| compound | system | method | remark | result |
|---|---|---|---|---|
| gaseous Al(SiH3)3 | name: tris(silyl)aluminium | G0W0@ωB97X-D3(BJ)//ωB97X-D3(BJ) | not checked against measurements | binding energy of occupied level 2 (counted from the highest, with levels of like energy grouped) 12.5 eV; binding energy of occupied level 3 (counted from the highest, with levels of like energy grouped) 13.0 eV; binding energy of occupied level 4 (counted from the highest, with levels of like energy grouped) 17.6 eV; binding energy of occupied level 5 (counted from the highest, with levels of like energy grouped) 18.0 eV |
| gaseous AlMe3(AsH3) | name: (arsine)trimethylaluminium | G0W0@ωB97X-D3(BJ)//ωB97X-D3(BJ) | not checked against measurements | binding energy of occupied level 2 (counted from the highest, with levels of like energy grouped) 10.6 eV; binding energy of occupied level 3 (counted from the highest, with levels of like energy grouped) 13.1 eV; binding energy of occupied level 4 (counted from the highest, with levels of like energy grouped) 13.2 eV; binding energy of occupied level 5 (counted from the highest, with levels of like energy grouped) 13.4 eV; binding energy of occupied level 6 (counted from the highest, with levels of like energy grouped) 13.6 eV; binding energy of occupied level 7 (counted from the highest, with levels of like energy grouped) 14.2 eV |
| gaseous AlCl3(py) | name: trichloro(pyridine)aluminium | G0W0@ωB97X-D3(BJ)//ωB97X-D3(BJ) | not checked against measurements | binding energy of occupied level 2 (counted from the highest, with levels of like energy grouped) 11.2 eV; binding energy of occupied level 3 (counted from the highest, with levels of like energy grouped) 11.2 eV; binding energy of occupied level 4 (counted from the highest, with levels of like energy grouped) 11.5 eV; binding energy of occupied level 5 (counted from the highest, with levels of like energy grouped) 12.1 eV; binding energy of occupied level 6 (counted from the highest, with levels of like energy grouped) 12.8 eV; binding energy of occupied level 7 (counted from the highest, with levels of like energy grouped) 12.8 eV |
| gaseous InCl3(OH2) | name: aquatrichloroindium | G0W0@ωB97X-D3(BJ)//ωB97X-D3(BJ) | not checked against measurements | binding energy of occupied level 2 (counted from the highest, with levels of like energy grouped) 11.8 eV; binding energy of occupied level 3 (counted from the highest, with levels of like energy grouped) 12.1 eV; binding energy of occupied level 4 (counted from the highest, with levels of like energy grouped) 12.8 eV; binding energy of occupied level 5 (counted from the highest, with levels of like energy grouped) 14.2 eV; binding energy of occupied level 6 (counted from the highest, with levels of like energy grouped) 15.7 eV; binding energy of occupied level 7 (counted from the highest, with levels of like energy grouped) 17.7 eV |
| gaseous ZnCl(OAc) | name: (acetato)chlorozinc | G0W0@ωB97X-D3(BJ)//ωB97X-D3(BJ) | not checked against measurements | binding energy of occupied level 2 (counted from the highest, with levels of like energy grouped) 11.5 eV; binding energy of occupied level 3 (counted from the highest, with levels of like energy grouped) 11.8 eV; binding energy of occupied level 4 (counted from the highest, with levels of like energy grouped) 11.9 eV; binding energy of occupied level 5 (counted from the highest, with levels of like energy grouped) 12.3 eV; binding energy of occupied level 6 (counted from the highest, with levels of like energy grouped) 13.4 eV; binding energy of occupied level 7 (counted from the highest, with levels of like energy grouped) 14.4 eV |
| gaseous ZnBr2 | name: zinc dibromide | G0W0@ωB97X-D3(BJ)//ωB97X-D3(BJ) | not checked against measurements | binding energy of occupied level 2 (counted from the highest, with levels of like energy grouped) 11.4 eV; binding energy of occupied level 3 (counted from the highest, with levels of like energy grouped) 12.1 eV; binding energy of occupied level 4 (counted from the highest, with levels of like energy grouped) 13.4 eV; binding energy of occupied level 5 (counted from the highest, with levels of like energy grouped) 18.7 eV; binding energy of occupied level 6 (counted from the highest, with levels of like energy grouped) 18.8 eV; binding energy of occupied level 7 (counted from the highest, with levels of like energy grouped) 24.1 eV |
| gaseous TeHPh | name: hydrido(phenyl)tellurium | G0W0@ωB97X-D3(BJ)//ωB97X-D3(BJ) | not checked against measurements | binding energy of occupied level 2 (counted from the highest, with levels of like energy grouped) 9.4 eV; binding energy of occupied level 3 (counted from the highest, with levels of like energy grouped) 10.8 eV; binding energy of occupied level 4 (counted from the highest, with levels of like energy grouped) 12.1 eV; binding energy of occupied level 5 (counted from the highest, with levels of like energy grouped) 12.5 eV; binding energy of occupied level 6 (counted from the highest, with levels of like energy grouped) 13.0 eV; binding energy of occupied level 7 (counted from the highest, with levels of like energy grouped) 13.8 eV |
| gaseous SnH(CF3) | name: hydrido(trifluoromethyl)tin | G0W0@ωB97X-D3(BJ)//ωB97X-D3(BJ) | not checked against measurements | binding energy of occupied level 2 (counted from the highest, with levels of like energy grouped) 11.2 eV; binding energy of occupied level 3 (counted from the highest, with levels of like energy grouped) 14.7 eV; binding energy of occupied level 4 (counted from the highest, with levels of like energy grouped) 15.3 eV; binding energy of occupied level 5 (counted from the highest, with levels of like energy grouped) 15.6 eV; binding energy of occupied level 6 (counted from the highest, with levels of like energy grouped) 16.3 eV; binding energy of occupied level 7 (counted from the highest, with levels of like energy grouped) 19.2 eV |